DFT results

At the PBEsol level, ruthenium as a solute on the (111) face of cubic Cu in Fm$\bar{3}$m, #225 (unreconstructed, with the A step (close-packed, with a square microfacet), on the vicinal (557) surface with terraces 12.4 Å wide, one Ru per 7.6 Å of step, with Ru in place of a top-layer Cu atom at the step's foot) shows a Ru magnetic moment of 0.0 Bohr magnetons. According to r2SCAN, diffusion of interstitial Ru in hexagonal Hf in P6$_3$/mmc, #194 has a Ru magnetic moment at the saddle point of 0.0 Bohr magnetons, a transition-state relaxation volume of 19.5 Å3 and a minimum Ru-Hf distance at the transition state of 2.34 Å. At the r2SCAN level, Ru diffusion via vacancies in tetragonal Ti$_2$N in P4$_2$/mnm, #136 (on Ti's site, paired with a vacancy of Ti) shows a magnetic moment of Ru in the lowest-energy state of 0.0 Bohr magnetons, a ΔV$_{rel}$ (ground state) of -5.2 Å3 and a d$_{min}$(Ru-N) in the lowest-energy configuration of 2.04 Å.